[r2SCAN+rVV10] monoclinic Rb2ZnGeTe4 [C2/c]: volume per atom = 37 Å³/atom
[DFT-r2SCAN] cubic Sc3CdN [Pm-3m]: G = 88 GPa, Young's modulus = 209 GPa
[DFT-r2SCAN] rhombohedral LiCu3Ge2O6 [R-3c]: magnetic moment per atom = 0.0 μ_B/atom
[r2SCAN+rVV10] trigonal SrZnSiS4 [P3_1]: magnetic moment per atom = 0.0 μ_B/atom
[DFT-r2SCAN] cubic Cu3MoO6 [Pa-3]: theoretical energy band gap = 1.1 eV
[DFT-HSE06] Sc2O2S [P63/mmc], temperature: 300, grain: 20: κL along c at 300 K (HSE06, phonon BTE) = 11.21 W m-1 K-1
[Boltzmann equation in the hybrid HSE06] trigonal ScAl3N4 [P3m1], temperature: 300, grain: 20: average lattice thermal conductivity at 300 K from the Boltzmann transport equation (HSE06) = 79.35 W m-1 K-1, phonon thermal conductivity κph in the direction where it is lowest, from the Boltzmann equation with HSE06 at 300 K = 45.74 W m-1 K-1, κL,max/κL,min at 300 K (HSE06, BTE) = 2.10, HSE06 mean relative line width of the phonon modes at 300 K from the Peierls-Boltzmann equation = 0.30 %, fractional contribution of the wave-like channel to κph at T = 300 K (BTE, HSE06 force constants) = 0.00 %, directionally averaged HSE06 κL at 300 K with 20 nm grains = 19.6 W m-1 K-1
[DFT-HSE06] TlAlO2 [Ima2]: theoretical energy band gap = 3.6 eV
[strained cells' levels (r2SCAN, without spin-orbit coupling)] Bi2Nb3Te5 [I-43m], temperature: 600, bands: hse06, carriers: holes, doping: 19: valence-band deformation potential = 1.6 eV
[DFT-r2SCAN] tetragonal Hf3Si2 [P4/mbm]: volume per atom = 18 Å³/atom
[DFT-r2SCAN] Heusler LiPd2Ga: theoretical energy band gap = 0.0 eV
[r2SCAN, with independent particles] FeNi2B3 [Cmcm], gap: HSE06, wavelength: 193, period: 100, width: 30, height: 150: index of refraction of the film at 193 nm = 2.19, k (film, λ = 193 nm) = 1.87
[r2SCAN+U] monoclinic Cu2FeRhO4 [P2/m]: formation energy from the elements = -1.1 eV atom⁻¹
[r2SCAN+DMFT at 600 K with no U on the anions, paramagnetic, at long wavelengths] Ni5Ti3O12 [R3], double counting: following, bands: r2scan, kelvin: 600, wavelength: 633: long-wavelength refractive index from DMFT = 2.62
[DFT-HSE06] rhombohedral Bi2FeCrO6 [R3]: theoretical energy band gap = 2.6 eV [experiment: Bi2FeCrO6 (phase not stated): band gap 1.5 eV (solar cell absorber, gap depends on Fe/Cr ordering)]
[r2SCAN+rVV10] Ag2CdGeTe3Se [Cm]: G = 13 GPa, Young's modulus = 36 GPa